Calculated properties

C2IrLa (Cmcm) / r2SCAN meta-GGA / density: 10.18 g/cm³ / mean distance to the nearest neighbour: 1.903 Å / lattice constant a: 4.284 Å / lattice constant b: 9.996 Å / lattice constant c: 5.412 Å / mean distance from the Ir site to its 4 nearest neighbours: 2.136 Å
BaMg3C4N8 (R-3m) / WC / calculated band gap: 3.02 eV
TiHf2Ge6 (C222) / SevenNet-0 (machine-learned potential) / shear modulus (Hill average): 42.46 GPa / Young's modulus (Hill average): 111.9 GPa / highest zone-centre vibration of the computed cell: 219.0 cm⁻¹ / Poisson's ratio (Hill average): 0.317 / longitudinal speed of sound in a polycrystal: 4.195 km/s / transverse speed of sound in a polycrystal: 2.170 km/s
WMoO6 (R3m), at 4 GPa / HSE06 hybrid DFT / lowest optical phonon at the zone centre (negative if imaginary): -71.99 cm⁻¹